Within HSE06, KCO3 (space group P-1, No. 2) is found to have a calculated smallest valence-to-conduction band separation at the same k-point of 6.74 eV.